Simulation summary

* anti-ThCr2Si2-type Gd2BiO2, -0.5% axial strain in the [001] direction: DFT-r2SCAN net magnetic moment μ 2.80 μB/atom
* MgPt2Ni (space group Cmmm): AM05 net magnetic moment μ 0.00 μB/atom
* CoPdAgIn (space group Pmmm): AM05+SOC net magnetic moment μ 0.30 μB/atom
* Fe3Al (space group Fm-3m), biaxially strained by -1% in the (001) plane: WC net magnetic moment μ 1.55 μB/atom [experimental value: unstrained Fe3Al (Fm-3m): saturation moment per atom 1.3 μB]
* Mo2Co3Ni (space group P-6m2): r2SCAN-L net magnetic moment μ 0.67 μB/atom
* Mn2P (space group P4/nmm): DFT (LDA) (remark: not the ground state) net magnetic moment μ 1.45 μB/atom
* MnAu2 (space group Immm), on the lattice of MnPt2: AM05 net magnetic moment μ 1.29 μB/atom [experimental value: unstrained MnAu2 (tetragonal, I4/mmm): saturation moment per atom 1.13 μB (in a saturating field, field-induced ferromagnetic state, fields up to 300 kOe, pulsed-field magnetization)]
* L21 Co2FeAl, uniaxial strain ∥ [111]: +1.5%, transverse dimensions constant: optB88-vdW net magnetic moment μ 1.24 μB/atom [experimental value: unstrained Co2FeAl (Fm-3m): saturation moment per atom 1.38 μB (at 4.2 or 5 K)]